Computed values

1. 4H-SiC (P63mc), Cl on C's site next to vanadium (V, which isn't a vacancy) on Si's site, 4H polytype, charge +3, spin 1/2, on the quasi-cubic site of C and the quasi-cubic site of Si, about Cs symmetry, nucleus: C with 4 Si at 1.94 to 2.01 Å and 1 V at 2.22 Å, 2.22 Å from the atom with the most spin: hybrid DFT (HSE06) isotropic ¹³C hyperfine coupling a -4.92 MHz, axial ¹³C hyperfine coupling b (A∥ = a + 2b) 2.48 MHz, net spin on the atom (in its Voronoi cell) 0.017 electrons, net s spin on the atom (in its PAW sphere) -0.001 electrons, net p spin on the atom (in its PAW sphere) 0.006 electrons
2. C (Fd-3m, #227), nearest-neighbor B(C)–Al(C) pair, charge -1, spin 1/2, about C3v symmetry, nucleus: C with 4 C at 1.52 to 1.54 Å, 3.68 Å from the atom with the most spin, mean of 3 alike: DD-PBE0 on HSE06 geometries isotropic ¹³C hyperfine coupling a 13.5 MHz, axial ¹³C hyperfine coupling b (A∥ = a + 2b) 1.79 MHz, net spin on the atom (in its Voronoi cell) 0.013 electrons